Computed values

ordered NaBr0.75Cl0.25 [Pm-3m], at 1.5 GPa / LDA / average electron effective mass: 0.31 m0
Sb4S3Se3 [Pm] / r2SCAN+D3(BJ) / average electron effective mass: 0.39 m0
Li2MgSb2O7 [I4/mmm], at 6 GPa / PBE / average electron effective mass: 0.39 m0
LuScSi2O7 [C2] / PBEsol (remark: doubtful: the differences between the cells may be largely numerical noise or rounding) / average electron effective mass: 2.12 m0
Sr4ZrTi3O12 [Pmmm], at 2 GPa / PBE / average electron effective mass: 0.60 m0
MgHg3Ge2Se8 [C2] / PBE / average electron effective mass: 0.09 m0
K2GeAs2 [Ibam] / WC / average electron effective mass: 1.05 m0
YScInN3 [Imm2] / LDA / average electron effective mass: 0.38 m0
In2Ga5P7 [R3m], +1.5% [1-100] uniaxial strain / PBEsol / average electron effective mass: 0.13 m0
scandium orthoniobate [Cmmm] / mBJ / average electron effective mass: 0.96 m0
Pb2HfSnO6 [R3m] / PBE / average electron effective mass: 0.36 m0
HfSiC2 [P6_3mc] / PBE / average electron effective mass: 0.34 m0